## interstitial O near the SiO2/4H-SiC interfaces on both polar faces, 0.4 Å into the amorphous SiO2 from interface 2, the C face, (000-1), of 4H-SiC against SiO2, bonded to 1 C + 1 Si at charge +1, bonded to 3 Si at charge -2
hybrid DFT (HSE06) results
remark: one site in one model; this method missed its lab check
isotropic C-13 hyperfine coupling of the atom with the most spin at charge state -1: 90.6 MHz